Calculated properties

Ru(0001), with a quarter layer of O in hcp hollows (2×2), surface Ru atom (bonded to H, O and 9 Ru; 1.1 Å below the adsorbate-free surface's top heavy atom; one of 2 alike) beside reacted dicobalt hexacarbonyl tert-butylacetylene (split into C12H9Co2O6 (on O and Ru) and H (on Ru)), coverage 0.57 per nm² by PBEsol ΔSCF on r²SCAN+rVV10 geometries (remark: its lab check passed, but had no case like this; other products may be lower) -> Ru 3d5/2 binding energy (referenced to the Fermi level, calibrated to one measured line) 280.03 eV, binding energy offset of the ruthenium 3d5/2 photoemission peak from the substrate's own peak 0.03 eV